{"compound": "ZnMg₅", "space_group": "#187", "method": "PET-OMat-S (machine-learned potential)", "ΔH_f [eV per atom]": 0.0}
{"compound": "RbNaMgO2", "space_group": "C2/c", "method": "r2SCAN meta-GGA", "ΔH_f [eV per atom]": -1.9}
{"compound": "CaPd3Au2", "space_group": "R-3m", "method": "AM05", "remark": "doubtful: it includes the strain energy of another functional's geometry", "ΔH_f [eV per atom]": -0.3}
{"compound": "Ni₈Ru", "space_group": "#139", "method": "DFT (PBEsol)", "ΔH_f [eV per atom]": 0.1}
{"compound": "Co₉LaMg₂", "space_group": "#166", "method": "DFT (PBEsol)", "ΔH_f [eV per atom]": 0.0}
{"compound": "Hf₄SSe₆Te", "space_group": "#8", "method": "r²SCAN+D3(BJ)-ATM", "ΔH_f [eV per atom]": -1.5}
{"compound": "MoNb₂Si₂", "space_group": "#127", "method": "vdW-DF", "remark": "doubtful: it includes the strain energy of another functional's geometry", "ΔH_f [eV per atom]": -0.4}
{"compound": "CoTeBr", "space_group": "#12", "method": "DFT-LDA", "remark": "doubtful: it includes the strain energy of another functional's geometry", "ΔH_f [eV per atom]": -0.4}
{"compound": "TaTi2Ni3Al18", "space_group": "C2", "method": "r2SCAN meta-GGA", "ΔH_f [eV per atom]": -0.3}
{"compound": "CoMo₂Ti₃", "space_group": "#123", "method": "DFT (PBEsol)", "ΔH_f [eV per atom]": -0.2}
{"compound": "NiNbGe", "space_group": "#62", "method": "DFT (PBEsol)", "ΔH_f [eV per atom]": -0.6}
{"compound": "CaCs₂I₄", "space_group": "#139", "method": "r2SCAN meta-GGA", "ΔH_f [eV per atom]": -2.0}
{"compound": "silver aluminum ditelluride", "space_group": "#122", "method": "DFT (PBEsol)", "ΔH_f [eV per atom]": -0.3}
{"compound": "NiWTi₂", "space_group": "#123", "method": "MACE-MPA-0 (machine-learned potential)", "ΔH_f [eV per atom]": -0.2}
{"compound": "Ga₃AlMg₄Ba₄", "space_group": "#107", "method": "PET-OMAD-S (machine-learned potential)", "ΔH_f [eV per atom]": -0.3}
{"compound": "AgCu2Al", "space_group": "Pmmn", "method": "r²SCAN+rVV10", "ΔH_f [eV per atom]": -0.1}
{"compound": "BaRuPtO6", "space_group": "P312", "method": "optB88-vdW", "remark": "doubtful: it includes the strain energy of another functional's geometry", "ΔH_f [eV per atom]": -1.5}
{"compound": "CuZnNa₂F₆", "space_group": "#38", "method": "DFT (PBEsol)", "ΔH_f [eV per atom]": -2.2}
{"compound": "CaNi2P4", "space_group": "Fddd", "method": "DFT-LDA", "remark": "doubtful: it includes the strain energy of another functional's geometry", "ΔH_f [eV per atom]": -0.7}
{"compound": "Al₂Mg₆Sr", "space_group": "#123", "method": "HSE06 hybrid DFT", "ΔH_f [eV per atom]": -0.1}
{"compound": "TaYGe", "space_group": "#129", "method": "SevenNet-0 (machine-learned potential)", "ΔH_f [eV per atom]": -0.6}
{"compound": "La₄Po₃Te", "space_group": "#221", "method": "r2SCAN meta-GGA", "ΔH_f [eV per atom]": -1.6}
{"compound": "Tl2ReCl2Br4", "space_group": "C2/m", "method": "PET-OMat-S (machine-learned potential)", "remark": "not the ground state", "ΔH_f [eV per atom]": -0.8}
{"compound": "Ca4Mg3", "space_group": "R-3", "method": "r2SCAN meta-GGA", "ΔH_f [eV per atom]": -0.1}
{"compound": "Ag₂ClBr", "space_group": "#122", "method": "DFT (PBEsol)", "ΔH_f [eV per atom]": -0.4}
{"compound": "Ta2NiAl3", "space_group": "P63/mmc", "method": "DFT (PBEsol)", "ΔH_f [eV per atom]": -0.5}
{"compound": "Pd₃Au₄Mn₂", "space_group": "#12", "method": "HSE06 hybrid DFT", "remark": "not the ground state", "ΔH_f [eV per atom]": -0.4}
{"compound": "AgInS2O8", "space_group": "C2/m", "method": "MACE-MPA-0 (machine-learned potential)", "ΔH_f [eV per atom]": -1.4}
{"compound": "PdTi₂SiGe", "space_group": "#26", "method": "optB88-vdW", "remark": "doubtful: it includes the strain energy of another functional's geometry", "ΔH_f [eV per atom]": -0.6}
{"compound": "ZnCu₃Ni₄", "space_group": "#139", "method": "HSE06 hybrid DFT", "remark": "doubtful: it includes the strain energy of another functional's geometry", "ΔH_f [eV per atom]": 0.1}
{"compound": "Sr2IrCdIn", "space_group": "Cm", "method": "optB88-vdW", "remark": "doubtful: it includes the strain energy of another functional's geometry", "ΔH_f [eV per atom]": -0.3}
{"compound": "AgCuLiCsBr₄", "space_group": "#5", "method": "BLYP", "ΔH_f [eV per atom]": -1.3}